1. nitrogen on the oxygen site with added hydrogen near the interface of a-Al2O3 on a-InGaZnO4, distance from interface 2 into the amorphous InGaZnO4: 2.7 Å: r²SCAN (remark: one site in one model; shallow levels aren't counted; includes a wider rearrangement of the stack; its depth differs with its charge) thermodynamically stable charge state with E_F at the valence band maximum of amorphous InGaZnO4 4 e, charge state of lowest formation energy at the conduction band minimum of amorphous InGaZnO4 0.00 e
2. O monovacancy with additional H and F near the interface of amorphous InGaZnO4 capped with amorphous SiO2 (model 2), distance from interface 1 into the amorphous SiO2: 1.7 Å: HSE06 (remark: one site in one model; shallow levels aren't counted; the defect moves or rebonds away from this site) thermodynamically stable charge state with E_F at the valence band maximum of amorphous InGaZnO4 2 e, charge state of lowest formation energy at the conduction band minimum of amorphous InGaZnO4 0.00 e